| Crystal | Space group | System | Theory | Remark | Result |
|---|---|---|---|---|---|
| Co(0001) surface, no adsorbates or surface termination groups | - | reaction SiH2Cl* → SiH2* + Cl* (further dissociation; following SiH2Cl2 → SiH2Cl* + Cl*; the grafted Si is bonded to three Co of the surface), surface supercell of 0.84 nm² | transition-state theory on rev-vdW-DF2//r²SCAN+rVV10 | not checked against measurements | lg(k/s⁻¹) at 100 °C 9.8; lg(k/s⁻¹) at 200 °C 10.4; lg(k/s⁻¹) at 300 °C 10.8; lg(k/s⁻¹) at 400 °C 11.1 |
| *CH2CCH → *CH2CC + *H on Ni2Al3(10-11) (Al-terminated) | - | - | harmonic transition-state theory on optB88-vdW//rev-vdW-DF2 | the same calculation in rev-vdW-DF2 missed its lab check on barriers | log10 k_fwd (s⁻¹) at 200 °C -1.6; log10 k_fwd (s⁻¹) at 300 °C 1.1; log10 k_fwd (s⁻¹) at 400 °C 3.0; 300 °C reverse rate constant per site at unit coverages, log10(k/s⁻¹) 3.7 |
| gas-phase abstraction Rh(EtCp)(cod) + OH → Rh(cyclo[C(CHCH3)CHCHCHCH])(cod) + H2O | - | cod: 1,5-cyclooctadiene | transition-state theory with Eckart tunneling on ωB97M-V//ωB97X-D3(BJ) | not checked against measurements; overstated, as the saddle lies below the reactants | high-pressure-limit log₁₀(reaction efficiency per collision) at 100 °C -0.9; high-pressure-limit log₁₀(reaction efficiency per collision) at 200 °C -1.5; high-pressure-limit log₁₀(reaction efficiency per collision) at 300 °C -1.9; high-pressure-limit log₁₀(reaction efficiency per collision) at 400 °C -2.1 |
| P substituting for Sc at the coincidence interface of Al3Sc(111) with Ta-terminated WC-type TaN(0001) | - | substituting for Sc 3.0 Å from the interface plane, one solute atom per 0.87 nm², matched at 1:4 surface cells, rotated by 0°, TaN strained by -1.6% and -1.6% | r²SCAN | not checked against measurements; an idealized interface, with no sites tried inside the TaN; the solute relaxes over 1 Å off that site | ΔE_seg from a substitutional site in bulk Al3Sc (negative = attractive) -0.21 eV |
| near-interface Ge dangling-bond defect backed by one Ge and two Si at SiO2 on relaxed Si0.75Ge0.25(001) | - | 0.9 Å into the Si0.75Ge0.25 from interface 1, total charge 0, reaction: Ge• + HCl → Ge-Cl + H | r²SCAN | one path at one site in one model; the released atom ends up bonded, not free; an end point may not be fully relaxed; the path dips below its start; not checked against measurements | EIS relative to neutral DB + HCl(g) 0.83 eV |
| polar orthorhombic (Pca21) HfO2 with Sc on 3.12% of the cation sites and P on 3.12% of the cation sites | - | cell relaxed to zero stress, single Hf30ScPO64 SQS, all units switched together through Pbcm, oxygen penetrating the cation planes | PBEsol | not checked against measurements | switching barrier Eb 168.8 meV per formula unit; ΔE between final and initial polarization states, E_final − E_initial, with dopants kept on their original sites 0.4 meV per formula unit; spontaneous polarisation along c, taken as half the switched charge 74.1 μC/cm2 |
| beta-gallia | C2/m, #12 | Li_{Ga}-V_{O} associate, Ga site: 4-fold O coordination, mean distance 1.84 Å, O site: 3-fold Ga coordination, mean distance 1.91 Å, net moment 2 μB (q = +2) and 1 μB (q = +1) | DD-r²SCAN | such values missed their lab check | Franck–Condon shift dFC in charge state +2, from the geometry of charge state +1 1.30 eV; mean number of phonons emitted (Huang–Rhys factor) on relaxing in charge state +2 from the charge +1 geometry 33; effective vibrational energy ħΩ of the charge +2 state along the +2/+1 configuration coordinate 35 meV; Franck–Condon shift dFC in charge state +1, from the geometry of charge state +2 1.46 eV; mean number of phonons emitted (Huang–Rhys factor) on relaxing in charge state +1 from the charge +2 geometry 33; effective vibrational energy ħΩ of the charge +1 state along the +2/+1 configuration coordinate 40 meV |
| transition state for O diffusion into Al/Ru-terminated RuAl(110) | - | 4 O adatoms per cell (5.3 per nm²), the least tightly bound one between its lowest-energy adsorbed and absorbed (up to 2.15 Å deep) states, the rest staying on the surface | rev-vdW-DF2 | - | maximum displacement of a substrate atom due to all O atoms in the supercell 0.60 Å; substrate deformation energy per supercell caused by all its O atoms 2.31 eV |